We ran PET-OMat-S (machine-learned potential) on the (010) surface of HfVO4 (Pc) (9.9 Å film) and found that its surface energy σ is 1.4 J m⁻². When the (110) facet of HfZrNbN3 (I4mm) (8.9 Å thick) is calculated with PET-OMat-S (machine-learned potential), the surface energy σ is 1.1 J m⁻². When the (0001) surface of alpha-quartz SiO2 (P3221) (12.7 Å film) is calculated with PBEsol+D3 (remark: doubtful: it includes the strain energy of another functional's geometry), the surface energy σ is 2.5 J m⁻². Experiment gives SiO2 (quartz, P3121) a mean surface energy of 0.78 J/m² (powder). We ran DFT (PBE) on the (11-20) facet of PbCdSSe (R3m) (8.0 Å thick) (remark: doubtful: it includes the strain energy of another functional's geometry) and found that its surface energy σ is 0.1 J m⁻². We ran PET-OMat-S (machine-learned potential) on the (10-10) surface of wurtzite AlN (P63mc) (13.5 Å film) and found that its surface energy σ is 2.2 J m⁻². When the (10-11) facet of SrCd2As2 (P-3m1) (6.8 Å thick) is calculated with PET-OMat-S (machine-learned potential), the surface energy σ is 0.3 J m⁻². When the (100) facet of HfNiSi2 (Pmn21) (3.9 Å thick) is calculated with DFT (PBE), the surface energy σ is 1.5 J m⁻². When the (10-11) surface of IrTe2 (P-3m1) (8.6 Å film) is calculated with DFT (LDA), the surface energy σ is 0.8 J m⁻². We ran DFT (PBE) on the (100) facet of Ga5P2As3 (Imm2) (7.9 Å thick) (remark: doubtful: it includes the strain energy of another functional's geometry) and found that its surface energy σ is 0.7 J m⁻². When the (11-20) facet of Al2PSb (R3m) (8.2 Å thick) is calculated with rSCAN (remark: doubtful: it includes the strain energy of another functional's geometry), the surface energy σ is 0.6 J m⁻². When the (110) facet of RuCuAl2 (P4/mmm) (4.3 Å thick) is calculated with DFT (LDA), the surface energy σ is 2.0 J m⁻². When the (11-20) facet of PdNiSi4 (R-3m) (5.9 Å thick) is calculated with SevenNet-0 (machine-learned potential), the surface energy σ is 0.7 J m⁻². When the (010) facet of NbAl (Cmmm) (6.4 Å thick) is calculated with r2SCAN+rVV10 (remark: doubtful: it includes the strain energy of another functional's geometry), the surface energy σ is 2.1 J m⁻². We ran DFT (LDA) on the (100) facet of RuNiGe2 (Pmn21) (6.3 Å thick) (remark: doubtful: it includes the strain energy of another functional's geometry) and found that its surface energy σ is 2.0 J m⁻². When the (110) facet of rutile HfO2 (6.9 Å thick) is calculated with MACE-MPA-0 (machine-learned potential), the surface energy σ is 0.7 J m⁻². We ran MACE-MPA-0 (machine-learned potential) on the (010) surface of In2AlSb2As (Imm2) (6.6 Å film) and found that its surface energy σ is 0.4 J m⁻².